First-principles data

At the r2SCAN meta-GGA level, a defect pair of beryllium at the boron position and carbon at the boron position (Be(B)–C(B)) in h-boron nitride (P63/mmc, #194) (at the measured lattice, charge -1, Cs symmetry, atom: the defect's C, with 3 N as neighbours) shows an Einstein frequency along the stiffest axis (all other atoms fixed) of 1189 cm⁻¹, a ν̃_E (intermediate-stiffness axis, all other atoms fixed) of 1096 cm⁻¹ and a lowest vibrational wavenumber from the single-atom partial Hessian (all other atoms frozen) of 99 cm⁻¹.